Computed values

| formula | symmetry | case | functional | remark | result |
|---|---|---|---|---|---|
| In DB (neighbors: 2 As, 1 O) near the HfO$_{2}$/InAs(001) interface (In-terminated InAs) | - | 0.3 Å into the InAs from interface 1, the upper cation-terminated (001) face of InAs against HfO2, total charge 0, reaction: In• + HF → In-F + H | r2SCAN + harmonic transition-state theory | one path at one site in one model; the released atom ends up bonded, not free; only H's modes are counted; no tunnelling; not checked against measurements | H/D KIE for the forward step at 125 °C 3.7; H/D KIE for the forward step at 400 °C 2.3; kinetic isotope effect on the reverse rate constant, k$_{H}$/k$_{D}$, at 125 °C 2.2; kinetic isotope effect on the reverse rate constant, k$_{H}$/k$_{D}$, at 400 °C 1.7 |
| gaseous Hf(CH3O)(MeCp)2(NH2) | - | - | ωB97X-D3(BJ) | - | molecular dipole moment 1.20 D |
| 3C-SiC | F$\bar{4}$3m | substitutional Zn on the C site, q = +4, Zn relaxed into a vacancy–Zn_i-like complex, phonon–electron scattering omitted, n$_{def}$ = 1 × 10^20 cm^-3 | HSE06 (partly with r2SCAN force constants) + T-matrix and Boltzmann transport | the same calculation in r2SCAN missed its lab check on dopants that give free carriers; the defect's scattering is probably a little low; may not be converged in the phonon mesh; from a small supercell, whose images affect the defect strongly | relative lowering of the 300 K lattice thermal conductivity 68 %; defect-induced thermal resistivity at room temperature 4.0 m K/kW |
| zincblende Si$_{0.5}$Ge$_{0.5}$ | F$\bar{4}$3m | pair made of substitutional B on the Si site and a vacant Si site, an ordered alloy, charge -1, Cs symmetry, local vibrational mode: the highest of 3, mainly a stretch of Ge-B | r2SCAN meta-GGA | a nearby empty level may soften the modes too much; another spin is lower in r2SCAN | ¹¹B→¹⁰B isotope shift of the harmonic frequency for the defect's B atom 25.5 cm-1 |
| (101) surface of α-cristobalite SiO$_{2}$ with a single-silanol density of 4.9 nm⁻² | - | C atom (in C4H8O; bonded to H, O and C, and to O of the surface) of reacted butanal (turned into C4H9O2 (with OH from the slab, on Si)), coverage 0.61 × 10¹⁴ cm⁻² | r2SCAN ΔSCF on r2SCAN+rVV10 geometries | its lab check passed, but had no case like this; other products may be lower | E$_{B}$(C 1s) (adsorbate-free surface E$_{vac}$ = 0, calibrated to one experimental line) 293.62 eV |
| the reaction Ta(C2H4)F4* → TaF4* + C2H4* on Al-terminated Al3Ta(110) | - | - | rev-vdW-DF2 | this method puts whole depositions too far uphill | energy of reaction with all species adsorbed separately 0.40 eV |
| addition of H$_{2}$O to [SiF$_{3}$(OH)$_{2}$]⁻ with loss of H⁺ to form [SiF$_{3}$(OH)$_{3}$]²⁻ in aqueous media | - | - | ωB97M-V/C-PCM//B3LYP-D4 with no outer waters and a literature proton hydration energy | the same calculation in ωB97M-V/SMD missed its lab check | acid dissociation exponent at 25 °C 22.6 |
| Al3Sc | Pm-3m | free-standing 1.02 nm thick (100) film, 5 atomic layers, both faces Al-terminated, with 6 N atoms/nm² adsorbed in an ordered layer on the top face, 300 K, current along [011] | PBEsol on rescaled r2SCAN geometries | not checked against measurements | ballistic-limit G/W 5.67 G₀/nm; ballistic conductance per unit cross-sectional area 0.431 ×10¹⁵ S/m²; (G$_{bal}$/A)/(G$_{bal}$/A)_bulk 0.748; conductivity normalised by its bulk value at the same constant τ 0.574; G$_{bal}$/G$_{bal}$,clean along the same crystal direction 0.831 |